Within transition-state theory on ωB97M-V//r2SCAN+rVV10, the reaction O-H* + Ru(C6H6)(chd) → O-Ru(C6H6)(chd·H)* (Ru(C6H6)(chd) = (benzene)(1,3-cyclohexadiene)ruthenium) on methylated amorphous SiO2 (a model of SiOCH), with 2.8 Si-CH3 and 1.4 OH per nm² (1.45 nm² cell, gas at 10 Pa) (remark: r2SCAN+rVV10 missed its lab check on sticking probabilities; a lower path may exist; one patch of a glass that a learned potential made; the slab may have a lower form) is found to have a Arrhenius activation energy of the reaction from the adsorbed state (250 °C) of 1.01 eV, a log10 of the rate constant of the reaction from the adsorbed state in s⁻¹ (250 °C) of 1.9, a log10 of the reverse rate constant in s⁻¹ (250 °C) of 4.7 and a log10 of the forward rate per site in s⁻¹, ignoring the reverse reaction (250 °C) of -4.4.